First-principles data

compound  functional  remark  Mo-N bond length within the adsorbate [Å]  Mo-O bond length within the adsorbate [Å]
MoO(HCl)NCl3 adsorbed on the Mo/N-terminated (001) surface of β-Mo2N  rev-vdW-DF2  some starts fell apart, so it may be short-lived  2.05  1.90